Calculated properties

Task: estimate the LAK on r2SCAN geometries result for a Zn atom (bonded to 4 O; 2.62 Å from the defect) at interstitial H (charge -1; as a hydroxyl; nearest metals Ga at 2.4 Å, Zn at 2.6 Å, In at 2.8 Å, Ga at 3.1 Å and Zn at 3.3 Å) in amorphous InGaZnO4 (remark: such values missed their lab check; a learned potential made the glass; metals trap two of the electrons, and in HSE06 such forms are almost never as stable as charge +1; includes a lasting rearrangement of the glass).
Answer: quadrupole coupling C_Q of ⁶⁷Zn 11.3 MHz